KMnF4 (potassium tetrafluoromanganate(III)) (P21/c, #14), element: K / r2SCAN+U / average potassium binding energy E_b 5.86 eV atom⁻¹ / average potential vs. K metal for complete K removal 5.86 V / volume expansion on K insertion, relative to the empty host 47.2 % / energy above the convex hull of competing phases for the host emptied of all potassium 43 meV/atom / average voltage for full K extraction 5.86 V
KAgV2O6 (C2), element: K / r2SCAN+U / average potassium binding energy E_b 4.51 eV atom⁻¹ / average potential vs. K metal for complete K removal 4.51 V / volume expansion on K insertion, relative to the empty host 29.6 % / energy above the convex hull of competing phases for the host emptied of all potassium 77 meV/atom